Mo [Im-3m], ordered alloy with Ge on 1 of 16 Mo sites, neutral Mo15Ge cell of symmetry Pm-3m by RPBE → average lattice parameter a referred to the host unit cell 3.171 angstrom
Ru [P63/mmc], ordered alloy with Mn on 1 of 16 Ru sites, neutral Ru15Mn cell of symmetry P-6m2 by r2SCAN → average lattice parameter a referred to the host unit cell 2.698 angstrom, mean c lattice constant per host cell 4.273 angstrom, Mn site moment, m(Mn) 3.08 Bohr magnetons